We ran rev-vdW-DF2 on WSn2PtS8 [P2/m] and found that its formation energy is -0.46 eV per atom.
We ran DFT-LDA on NpFe2Ge2 [I4/mmm] and found that its formation energy is -0.14 eV per atom.
We ran r2SCAN meta-GGA on RuRh [Pmma] and found that its formation energy is 0.03 eV per atom.
We ran MACE-MPA-0 (machine-learned potential) on SrZrFe4Ge4 [No. 12] (remark: doubtful: it relaxed to a cell whose proportions differ from the given one's by over 8%) and found that its formation energy is -0.28 eV per atom.
When FeCoMn4 [No. 11] is calculated with r2SCAN meta-GGA (remark: doubtful), the formation energy is 0.09 eV per atom.
We ran RPA@r²SCAN on Ni3PO7 [No. 160] (remark: not the ground state; doubtful: it includes the strain energy of another functional's geometry) and found that its formation energy is -1.11 eV per atom.
When WIrNi2Ge2 [No. 99] is calculated with r2SCAN meta-GGA, the formation energy is 0.02 eV per atom.
We ran r2SCAN meta-GGA on Zr4FeCo [No. 97] and found that its formation energy is -0.08 eV per atom.
We ran HSE06 hybrid DFT on La2W [I4/mmm] and found that its formation energy is 0.71 eV per atom.
When Lu2Fe17 [R-3m] is calculated with MACE-MPA-0 (machine-learned potential), the formation energy is -0.03 eV per atom.
We ran mBEEF on Ni2CuPb [No. 59] and found that its formation energy is 0.13 eV per atom.
When ordered Ba0.5Sr0.5IrRh2In4 [No. 10] is calculated with PET-OMat-S (machine-learned potential), the formation energy is -0.30 eV per atom.
When K3AlF6 (tetragonal, I41/a) is measured, the formation enthalpy is -3326.3 kJ/mol (298 K). When potassium hexafluoroaluminate [No. 87] is calculated with HSE06 hybrid DFT, the formation energy is -3.29 eV per atom.
We ran DFT-LDA on LuWN3 [No. 161] (remark: doubtful: it includes the strain energy of another functional's geometry) and found that its formation energy is -1.29 eV per atom.
When ordered Sr0.25Ca0.75Po [No. 221] is calculated with DFT (PBEsol), the formation energy is -1.39 eV per atom.
When Zr2Sc4FeAs2 [No. 38] is calculated with SevenNet-0 (machine-learned potential) (remark: doubtful: it relaxed to a cell whose proportions differ from the given one's by over 8%), the formation energy is -0.75 eV per atom.